With rev-vdW-DF2, we obtain for O* on Si/Ti-terminated TiSi(210) (axes b < c < a, 1.0 O atoms/nm², most stable site) a signed vertical distance of O above the clean slab's top atoms of 0.64 Å, a d_min(O–Si) of 1.73 Å, a d_min(O–Ti) of 2.00 Å and a net charge on oxygen (Bader partitioning) of -1.41 e.

With rev-vdW-DF2, we obtain for the transition state for diffusion of O into the Si/Ti-terminated C54-TiSi2(131) surface (axes a < b < c, the most weakly bound atom of an adsorbed layer of 5.4 O atoms/nm² (4 per cell), with the others left on the surface, between its most stable site on the surface and that up to 2.15 Å deep) (remark: the saddle leads to a state with another adatom moved) a signed vertical distance of O above the clean slab's top atoms of -0.47 Å, a d_min(O–Si) of 1.75 Å, a d_min(O–Ti) of 1.97 Å, a shortest distance from this oxygen atom to another oxygen atom of the layer of 2.58 Å and a net charge on oxygen (Bader partitioning) of -1.49 e.